Simulation summary

Sc4AlC2Pb [P-6m2]
functional: DFT-r2SCAN
crystallographic density Dx: 4.990 g/cm³
average distance from each atom to its closest neighbor: 2.505 angstrom
lattice parameter a: 3.354 angstrom
c lattice constant: 14.96 angstrom
avg. NN distance at the Al site (12 neighbors): 3.241 angstrom

Li4SiGeS6 [No. 8], (001)-plane biaxial strain: +3%
functional: DFT-r2SCAN
strain energy: 8.010 meV per atom
avg. in-plane stress (+ = tension): 2.225 GPa

Mg3Cd3SSe5 [No. 8]
functional: DFT-r2SCAN
harmonic mean of the directional hole effective masses: 0.523 m0

CuHf6TeSe [No. 174]
functional: SevenNet-l3i5 (machine-learned potential)
cell volume per atom: 20.1 A^3/atom

Cd4MgSSe4 [No. 160], in the unit cell of MgZn4SSe4
functional: DFT-r2SCAN
average distance from each atom to its closest neighbor: 2.433 angstrom
avg. NN distance at the Cd site (4 neighbors): 2.469 angstrom

RuPdF6 [No. 148]
functional: DFT-r2SCAN
remark: doubtful: the run may have ended in a false, metastable or unconverged electronic or spin state
density of states N(E) averaged over approximately EF ± 0.4 eV: 0.366 states/eV per atom
spin polarization near the Fermi level: -96.37 %

Au2SrBaS2F2 [No. 99]
functional: DFT-r2SCAN
harmonic mean of the directional hole effective masses: 0.832 m0

Ti3PbO7 [No. 11], under uniaxial strain of -2% in the [100] direction
functional: DFT-PBEsol
cell volume per atom: 11.9 A^3/atom

Pb2RuTaO6 [P4/mmm], at 5 GPa
functional: TM
density of states N(E) averaged over approximately EF ± 0.2 eV: 0.242 states/eV per atom
spin polarization near the Fermi level: -73.73 %
maximum atom-resolved spin moment: 0.752 μB

Al5PdTb [No. 123]
functional: DFT-r2SCAN
cell volume per atom: 18.1 A^3/atom

Al2Cu2IrAg [No. 42]
functional: DFT-PBEsol
cell volume per atom: 14.5 A^3/atom

Zn2AgHf [No. 225]
functional: DFT-HSE06
density of states N(E) averaged over approximately EF ± 0.2 eV: 0.409 states/eV per atom
Fermi velocity averaged over the Fermi surface: 5.833 10⁵ m/s
Hill-averaged shear modulus GH: 39.82 GPa
VRH Young's modulus: 106.3 GPa
c11: 135.3 GPa
c12: 92.61 GPa

In2Au2Mg2Sr [No. 166]
functional: DFT-HSE06
ΔHf: -0.44 eV atom⁻¹

NbTiSb [No. 107]
functional: DFT-HSE06
density of states N(E) averaged over approximately EF ± 0.2 eV: 0.416 states/eV per atom
Fermi velocity averaged over the Fermi surface: 5.022 10⁵ m/s
Hill-averaged shear modulus GH: 89.85 GPa
VRH Young's modulus: 226.0 GPa
c11: 244.1 GPa
c12: 106.9 GPa

SnSiO4 [No. 65]
functional: rigid-ion Morse (force field)
compression modulus: 259 GPa

BaLa2FeO6 [R-3]
functional: HSE03
calculated E_gap: 2.52 eV

PrAg7O12 [Im-3], +1.5% uniaxial strain along [110]
functional: DFT-r2SCAN
density of states N(E) averaged over approximately EF ± 0.4 eV: 0.313 states/eV per atom
strain energy: 1.049 meV per atom
uniaxial normal stress (compression negative): 1.932 GPa

γ-TaNO, +1.6% biaxial strain in (100), no Poisson relaxation
functional: DFT-r2SCAN
electron effective mass m*: 1.37 m0

Ga3AlTeSeS2 [No. 1], P1 ordering, 50% unlike pairs
functional: HSE06+D3
total-energy difference E − E(ordered Cm): 12.58 meV per atom

Pt4SiGe3 [Pm], -1% biaxial strain in the (100) plane
functional: DFT-r2SCAN
cell volume per atom: 16.0 A^3/atom

RhCu2F6 [No. 148]
functional: rVV10
lowest q = 0 optical phonon frequency ν_opt (minus sign if imaginary): -65.55 cm-1

C13H11Br2N2Sb [No. 8], (001)-plane biaxial strain: -1%
functional: DFT (LDA)
calculated E_gap: 1.89 eV

PtYb [No. 221], +2.4% biaxial strain in (111), no Poisson relaxation
functional: WC
Fermi velocity averaged over the Fermi surface: 0.326 10⁵ m/s

Be2Mg3Se2Te3 [R3m]
functional: DFT (LDA)
calculated lowest direct bandgap: 1.328 eV

Fe2TeSeS2 [No. 6], at p = 4 GPa
functional: WC
density of states N(E) averaged over approximately EF ± 0.2 eV: 0.182 states/eV per atom

K2MoF6 [P-3m1]
functional: DFT-PBEsol
reflectivity at 589 nm: 5.738 %
n(589 nm): 1.630
extinction coefficient k at 589 nm: 0.001
n(193 nm): 1.551

CrCu2Se4 [No. 111]
functional: SG4
remark: doubtful: the gap is so narrow that the bands may be crossed or inverted
calculated E_gap: 0.03 eV

C4H6N6O3 [No. 15], at p = 3 GPa
functional: HSE06+D3
calculated E_gap: 3.48 eV

SnSi4C [No. 44], (001)-plane biaxial strain: -2.4%
functional: DFT-r2SCAN
lattice parameter a: 3.578 angstrom
unit-cell parameter b: 3.688 angstrom
c lattice constant: 16.41 angstrom
crystallographic density Dx: 3.728 g/cm³
average distance from each atom to its closest neighbor: 2.195 angstrom
smallest first-neighbour distance of silicon: 2.029 angstrom

RuCoZr2Si2 [No. 12]
functional: PET-OMat-S (machine-learned potential)
ΔHf: -0.84 eV atom⁻¹

Ga4NPAs2 [No. 5]
functional: PET-OMAD-S (machine-learned potential)
ΔHf: -0.23 eV atom⁻¹

GaAgLa2 [No. 225], in the unit cell of La2AgSi
functional: DFT-HSE06
density of states N(E) averaged over approximately EF ± 0.2 eV: 0.727 states/eV per atom
Fermi velocity averaged over the Fermi surface: 2.801 10⁵ m/s
Hill-averaged shear modulus GH: 23.45 GPa
VRH Young's modulus: 62.54 GPa
c11: 81.99 GPa
c12: 52.85 GPa